| Compound | Space group | Theory | Theoretical excess of the smallest direct bandgap over the fundamental bandgap at the DD-RSH-CAM level [eV] |
|---|---|---|---|
| orthorhombic ZrBaN2 | Pna2_1 | DD-RSH-CAM with spin-orbit coupling | 0.03 |